{"formula": "amorphous InGaZnO4 (cooled at 270 K/ps)", "case": "O atom (bonded to 1 In, 1 Ga and 1 Zn at 1.80 to 2.25 Å), defect-free, quenched sample 4", "xc": "HSE06 on r2SCAN geometries", "remark": "such values missed their lab check; a learned potential made the glass; the sign means little, as η is near 1", "¹⁷O quadrupolar coupling constant C_Q [MHz]": 4.40}
{"formula": "H-terminated Si(100)-(2×1), one H per dimer atom, after substituting Br for 5.1 H per nm²", "case": "reaction H(surface) + 1/2 Br2(g) → Br(surface) + 1/2 H2(g), lateral cell area of 1.18 nm²", "xc": "RPBE//r2SCAN+rVV10", "remark": "r2SCAN+rVV10 missed its lab check on metals", "average reaction energy from zero to this coverage [eV]": -1.09}
{"formula": "NH₂-functionalized (101) face of α-cristobalite SiO₂ (4.9 groups/nm²)", "case": "band of the antisymmetric Hf-Cl stretch of Cl bonded to Hf (one mode per cell) at the reacting site after the step N-H* + HfCl4 → N-HfCl3* + HCl, lateral cell size 1.6 nm²", "xc": "rev-vdW-DF2", "remark": "one of several forms of this termination; the product may have lower forms", "mean length of the bonds involved in the stretch [Å]": 2.420}
{"formula": "clean molybdenum (110) surface", "case": "reaction Mo(NtBu)2(NMe2)2 → Mo(NtBu)2(NMe2)* + NMe2* (Mo(NtBu)2(NMe2)2 = bis(tert-butylimido)bis(dimethylamido)molybdenum) at a full inhibitor layer of bis(dimethylamino)dimethylsilane (bound by SiMe2(NMe2)2 → SiC6H17N2* + ½ H2; 2.0 per nm²), lateral cell area: 1.54 nm²", "xc": "r2SCAN+rVV10", "remark": "not checked against measurements; a higher saddle may lie on the way; an unconfirmed saddle; the inhibitors move aside, over an unknown barrier", "ΔETS (vs. separated reactants) [eV]": 2.71, "energy barrier with respect to the adsorbed state [eV]": 3.48, "increase in TS energy caused by the inhibitor, relative to the uninhibited surface, each at its best site [eV]": 7.37}